DFT-r2SCAN predicts that a (11-20)-oriented surface of rhombohedral InAl₄Sb₅ in #160 (8.9 Å film) has an ionization potential of 5.04 eV.
HSEsol gives a (100)-oriented surface of orthorhombic InGa₂As₃ in #44 (4.1 Å film) an ionization potential of 5.63 eV.
PET-OMat-S (machine-learned potential) gives a (10-10)-oriented surface of hexagonal ZrTi₂ in #191 (4.0 Å film) a surface energy of 1.89 J/m².
PBE0 gives the (11-20) surface of InGa2PAs2 in P3m1 (4.1 Å film) an electron affinity of 3.10 eV.
DFT-PBEsol predicts that the (10-10) surface of PtTe in P63/mmc (11.0 Å film) has a surface energy of 0.51 J/m².
MACE-MPA-0 (machine-learned potential) gives monoclinic SiAsPO₇ in #4 a formation energy of -2.01 eV per atom.
LAK predicts that monoclinic Ag₃Au₂InSn₂ in #6 has a density of states within about 0.4 eV of the Fermi level of 0.344 states/eV per atom.
DFT (LDA) gives Zn2PI in R3m a hole mass (harmonic mean over directions) of 0.208 m_e.
PBE0@PBE predicts that a (110)-oriented surface of tetragonal MgZnO₂ in #123 (8.6 Å film) (remark: doubtful: the step to a band edge, which was taken from another method's bands, may not hold here) has an ionization potential of 6.39 eV.
HSE06@PBE predicts that a (11-20)-oriented surface of trigonal lithium hexafluorohafnate (Li₂HfF₆) in #162 (5.0 Å film) has a computed smallest direct gap of 9.206 eV.
DFT-PBE gives NbSF2 in P4/mmm a density of states within about 0.4 eV of the Fermi level of 0.484 states/eV per atom.
DFT-PBE gives a (100)-oriented surface of lautite (CuAsS) (5.7 Å film) an electron affinity of 4.29 eV.
optB86b-vdW predicts that a sheet of Mo2SSe3 in P21/m (1 layer) has a computed band gap of 1.57 eV.
HSE06@PBE predicts that zinc blende ZnS in #216 has a computed band gap of 3.56 eV. Experimentally, ZnS (F-43m) has a band gap of 3.6 eV (sphalerite).
PBE+D3(BJ) gives a (001) thin film of copper (Cu) (about 11 Å thick, with Au for the outermost Cu) a work function of 5.01 eV.
DFT-PBE predicts that BaCaTi2O6 in P4/mmm has a volume of 12.3 Å³ per atom.
r²SCAN+rVV10 predicts that a (110)-oriented surface of cubic niobium iron antimonide (NbFeSb) in #216 (4.2 Å film) (remark: doubtful) has an ionization potential of 4.21 eV.
DFT (LDA) predicts that a (100)-oriented surface of tetragonal ScCu₃ in #139 (5.9 Å film) has a work function of 4.10 eV.
BLYP predicts that a (111)-oriented surface of cubic LuIn₃ in #221 (10.4 Å film) (remark: doubtful) has a density of states within about 0.2 eV of the Fermi level of 0.500 states/eV per atom.
DFT-PBE predicts that the (10-10) surface of wurtzite InN in P63mc (15.5 Å film) has a surface energy of 1.19 J/m².
DFT-HSE06 gives the (0001) surface of β-Ge3N4 in P63/m (7.8 Å film) a computed band gap of 1.80 eV.
SCAN gives monoclinic Ga₅AlP₂NAs₃ in #6 (remark: doubtful: it includes the strain energy of another functional's geometry) an energy of mixing from Ga5AlP3As3 and Ga5AlN3As3 in the Pm structure of 46.02 meV/atom.
r²SCAN+D4 gives an atomically thin sheet of monoclinic MgCdI₄ in #12 (1 layer) an electron affinity of 3.84 eV.
DFT-r2SCAN predicts that the (001) surface of TaNiB2 in Pnma (4.1 Å film) has a mean distance to the nearest neighbour of 1.929 Å, a distance between the film's outermost nuclei of 2.773 Å and a shortest distance between two atoms of 1.698 Å.
DFT-r2SCAN gives a (100)-oriented surface of eta2-AlCu (10.9 Å film) a work function of 4.08 eV.
DFT-PBEsol gives an atomically thin sheet of orthorhombic Sn₂SSe in #38 (4 layers) (remark: doubtful) an electron affinity of 3.95 eV.
DFT-PBEsol predicts that tetragonal Sc₂Au₂SnGe in #115 has a bulk modulus of 104 GPa.
DFT-PBE predicts that a (100)-oriented surface of tetragonal GeSiO₄ in #113 (8.6 Å film) (remark: doubtful: it includes the strain energy of another functional's geometry) has a surface energy of 0.89 J/m².
PET-MAD-S 1.6 (machine-learned potential) gives Zn3STe2 in C222 a volume of 25.3 Å³ per atom.
DFT (LDA) gives orthorhombic NbWSe₄ in #31 a density of states within about 0.4 eV of the Fermi level of 0.410 states/eV per atom.
DFT-PBEsol gives monoclinic Ge₂SnN₄ in #6 a volume of 13.6 Å³ per atom.
SevenNet-l3i5 (machine-learned potential) predicts that the (11-20) surface of Ge3SSeTe in P3m1 (4.0 Å film) (remark: doubtful: the cells may differ in a second way, such as a distortion that only some of them made, so their differences needn't come from the stated change) has a surface energy of 0.14 J/m².